1. Mo₆PbS₈ (space group R3̄, no. 148), +3% biaxial strain in the (0001) plane: GFN1-xTB (tight binding) density of states within about 0.4 eV of the Fermi level 0.645 states/eV per atom, energy relative to the unstrained cell 15.80 meV/atom, mean in-plane stress, positive in tension 3.889 GPa